DFT results

When the etch reaction NiCl2(s) + 2 HI(g) → NiI2(g) + 2 HCl(g) of bulk crystalline NiCl₂ (R-3m) is calculated with r2SCAN+rVV10, the energy change of the overall reaction per etched atom is 2.11 eV.
When a single Cu adatom at a B-type step on Cu(111) with 50% Bi in the edge row, at every other site is calculated with r2SCAN+rVV10 (remark: this method missed its lab check on barriers; the adatom is metastable, as it's lower once it enters or rearranges the surface; it may sink or react before it hops; the adatom is partly embedded, or the surface buckles under it; the added element's arrangement is assumed), the diffusion barrier for hopping along the lower step edge is 0.303 eV.
We ran r2SCAN-D4//ωB97X-D3(BJ) on gaseous MoCp(allyl) (name: (allyl)(cyclopentadienyl)molybdenum) (remark: not checked against measurements; a ground state's spin is unsure) and found that its vertical ionization energy is 6.44 eV, its adiabatic IP is 5.91 eV, its vertical first electron affinity is 0.56 eV, its EA (adiabatic) is 0.84 eV and its E(neutral) − E(anion) at the anion's equilibrium geometry is 0.85 eV.
When the gas-phase dissociative electron attachment e⁻ + RuCpCl → RuCl⁻ + Cp is calculated with CCSD(T)//ωB97X-D3(BJ) (remark: not checked against measurements; some of this molecule's thresholds have a large triples correction), the thermochemical threshold at 0 K is 3.27 eV.